When CH3CHOH* on CH2CHCH2-precovered Rh(111), 3.0 CH2CHCH2 nm⁻² (A = 1.01 nm²) is calculated with rev-vdW-DF2, the sum of net atomic Bader charges over the adsorbate is -0.11 e, the change in work function due to adsorption is 0.19 eV and the highest adsorbate normal-mode frequency (harmonic approximation) is 3311 cm^-1.

When TiF4 adsorbed on aluminum-terminated Al3Ti(110) after deposition of 17.1 at./nm² of aluminum (A = 1.4 nm²) is calculated with rev-vdW-DF2, the sum of net atomic Bader charges over the adsorbate is -0.99 e, the change in work function due to adsorption is 0.14 eV and the highest adsorbate normal-mode frequency (harmonic approximation) is 738 cm^-1.

When SiH3N(CH3)2 on Co/Si-terminated CoSi(100) with 3.4 preadsorbed CH2CHCH2 per nm² (A = 1.17 nm²) is calculated with rev-vdW-DF2 (remark: an adsorbed state may be short-lived; it may split as it lands), the sum of net atomic Bader charges over the adsorbate is -0.10 e, the change in work function due to adsorption is 0.00 eV and the highest adsorbate normal-mode frequency (harmonic approximation) is 3027 cm^-1.

When SiHF on Si-terminated HfSi(210) (b < c < a setting) is calculated with rev-vdW-DF2, the sum of net atomic Bader charges over the adsorbate is -0.50 e, the adsorption-induced work function change at a coverage of one adsorbate per 1.07 nm² is 0.05 eV and the highest adsorbate normal-mode frequency (harmonic approximation) is 2085 cm^-1.

We ran r2SCAN+rVV10 on CO adsorbed on Ge(100)-(2×1), with one SH and one H on each dimer, and every SH on the same side of the row (coverage 0.78 per nm², intact) and found that its adsorbate charge state from Bader charge analysis (net charge, electron gain negative) is -0.03 e and its vacuum level shift upon adsorption is 0.01 eV.

When Ni(iPr-amd)2 adsorbed on Ni/Si-terminated NiSi(111) precovered with 3.9 I per nm² (1.54 nm² cell, iPr-amd: N,N'-diisopropylacetamidinate) is calculated with rev-vdW-DF2, the sum of net atomic Bader charges over the adsorbate is 0.27 e, the change in work function due to adsorption is -0.91 eV and the highest adsorbate normal-mode frequency (harmonic approximation) is 3081 cm^-1.

We ran r2SCAN+rVV10 on O2 adsorbed on GaN(0001), with three Cl for every four top Ga atoms (coverage 0.95 per nm², intact) (remark: the slab has an unscreened polarization field) and found that its adsorbate charge state from Bader charge analysis (net charge, electron gain negative) is -0.01 e, its vacuum level shift upon adsorption is -0.01 eV and its absolute net spin population of the adsorbate from Hirshfeld analysis is 1.99 μ_B.

When IrCp(CO)2 adsorbed on Ir(111) precovered with 3.7 NH per nm² (A = 1.61 nm²) is calculated with rev-vdW-DF2 (remark: an adsorbate's ring lies on the surface, and has nearly left its metal; the layer has a lower arrangement that the search missed; the search may have missed a lower arrangement of the layer), the sum of net atomic Bader charges over the adsorbate is -0.43 e, the change in work function due to adsorption is 0.10 eV and the highest adsorbate normal-mode frequency (harmonic approximation) is 3081 cm^-1.